| Crystal | Case | Functional | Average W–Ti bond length between deposited atoms and the substrate [Å] |
|---|---|---|---|
| single Ti atom adsorbed on the bcc W(110) surface in each periodic cell | surface cell area 114 Å² | r2SCAN | 2.71 |